When TiTa<sub>7</sub> in P4/mmm is calculated with DFT (r2SCAN), the density of states within about 0.2 eV of the Fermi energy is 1.445 states/eV per atom. When FeCoPtNi in P2/m is calculated with DFT-PBEsol, the density of states within about 0.2 eV of the Fermi energy is 0.865 states/eV per atom, the mean Fermi velocity ⟨v<sub>F</sub>⟩ is 3.332 10⁵ m/s, the spin polarization ratio near the Fermi energy is -57.31 % and the maximum spin magnetic moment on a single atom is 2.900 Bohr magnetons. When rock-salt CdSe is calculated with rSCAN (remark: doubtful: the average over energy may be far from the value at the Fermi level itself, and can even change the other way), the density of states within about 0.2 eV of the Fermi energy is 0.184 states/eV per atom. We ran MVS on Co<sub>2</sub>HfSi<sub>2</sub> in I4/mmm (under uniaxial strain of +2% in the [110] direction) and found that its density of states within about 0.2 eV of the Fermi energy is 0.594 states/eV per atom. We ran DFT (r2SCAN) on La4Rh4InPb in C2/m (on the lattice of La4Rh4InGa) and found that its density of states within about 0.2 eV of the Fermi energy is 0.749 states/eV per atom. We ran revTPSS on CaPdSnGe in R3m and found that its density of states within about 0.2 eV of the Fermi energy is 0.424 states/eV per atom and its mean Fermi velocity ⟨v<sub>F</sub>⟩ is 5.493 10⁵ m/s. We ran SOGGA11 on PtPd<sub>4</sub>Ag<sub>3</sub>Au in Imm2 (+3.38% shear, axes [001] and [100]) and found that its density of states within about 0.2 eV of the Fermi energy is 0.570 states/eV per atom. When Cr<sub>2</sub>FeGaN in P4/mmm is calculated with DFT (LDA), the density of states within about 0.2 eV of the Fermi energy is 1.107 states/eV per atom, the spin polarization ratio near the Fermi energy is 3.47 % and the maximum spin magnetic moment on a single atom is 1.080 Bohr magnetons. When La<sub>3</sub>Pt<sub>2</sub>N<sub>3</sub>P<sub>2</sub> in I4/mmm (at the lattice parameters of La<sub>3</sub>Ni<sub>2</sub>N<sub>3</sub>P<sub>2</sub>) is calculated with vdW-DF2, the density of states within about 0.2 eV of the Fermi energy is 0.334 states/eV per atom. We ran v2-sregTM on Pt<sub>2</sub>VNiGe<sub>2</sub> in P-4m2 and found that its density of states within about 0.2 eV of the Fermi energy is 0.877 states/eV per atom, its spin polarization ratio near the Fermi energy is 15.34 % and its maximum spin magnetic moment on a single atom is 1.410 Bohr magnetons. We ran SCAN+rVV10 on NbS in P-6m2 (+1.5% [1-100] uniaxial strain, lateral dimensions fixed) and found that its density of states within about 0.2 eV of the Fermi energy is 0.604 states/eV per atom, its mean Fermi velocity ⟨v<sub>F</sub>⟩ is 5.833 10⁵ m/s, its strain energy per atom is 3.051 meV atom⁻¹ and its uniaxial stress σ (positive in tension) is 4.457 GPa. When CrB-type NbB (under uniaxial strain of +1% in the [100] direction) is calculated with DFT (LDA), the density of states within about 0.2 eV of the Fermi energy is 0.246 states/eV per atom and the mean Fermi velocity ⟨v<sub>F</sub>⟩ is 5.774 10⁵ m/s.